Computed values

| compound | symmetry | system | functional | remark | result |
|---|---|---|---|---|---|
| Sn3AuPt4Ca2 | C222 | Zn incorporated on the Sn sublattice (5-fold site), 1 in 9 | r2SCAN | - | lattice constant a 5.889 Å; unit-cell parameter b 5.904 Å; cell parameter along the c axis 12.08 Å; average nearest-neighbor distance at the 5-coordinate dopant site 2.560 Å; change in cell volume per atom -1.069 % |
| Cu7Ag2(110) slab | Immm | 4.2 Å film | PBEsol | - | E_surf 1.44 J m-2 |
| CuAgHfP2 | Cm | - | PBEsol | - | electronic density of states near the Fermi level (within about 0.4 eV) 0.145 states/eV per atom; mixing enthalpy with respect to P-3m1 Cu2HfP2 and P-3m1 Ag2HfP2 36.65 meV atom⁻¹ |
| Cd2Tl3I7 | Pbam | - | r2SCAN | doubtful: it includes the strain energy of another functional's geometry | formation energy per atom -0.87 eV per atom |
| BeZnS2 | Cm | (11-20) surface, 3.6 Å film | HSEsol | - | ionization potential 7.30 eV |
| antiperovskite SnCo3C | - | B incorporated on the C sublattice, 1 in 7 | PBEsol | - | substitution energy -0.62 eV |
| TaMo2S6 | - | neutral Mo vacancy (site 1 of 2) in a sheet, 27-atom cell | HISS | - | electronic density of states near the Fermi level (within about 0.4 eV) 0.323 states/eV per atom |
| Mn2TiS4 | C2/m | (010) surface, 4.9 Å film | PBEsol | - | electronic density of states near the Fermi level (within about 0.2 eV) 0.699 states/eV per atom; spin polarization near the Fermi level -0.15 %; highest spin moment of any atom 3.374 μ_B |
| MgSnPb2TeS3 | P-1 | - | PBEsol | doubtful: the gap is so narrow that the bands may be inverted | mh* (harmonic average over directions) 0.206 m_0 |
| Ga | - | (010) surface slab, about 12 Å thick, with Al for the outermost Ga | PBEsol | doubtful | electronic density of states near the Fermi level (within about 0.2 eV) 0.408 states/eV per atom |
| BiAu3Ca4 | R-3m | - | PET-OMat-S (machine-learned potential) | - | elastic tensor component C44 22.20 GPa; largest normal-mode wavenumber at the simulation cell's Brillouin-zone center 187.6 cm⁻¹; Voigt-Reuss-Hill Poisson ratio ν_VRH 0.294; vL (polycrystal) 3.006 km/s; polycrystalline shear wave velocity 1.624 km/s; elastic-constant Debye temperature TD 182.1 K |
| CrAu12Ag3 | P4/mmm | - | PBEsol+DMFT | - | max. long-lived d moment (PM state) 4.426 μ_B; instantaneous d-shell moment (maximum over sites) 4.494 μ_B |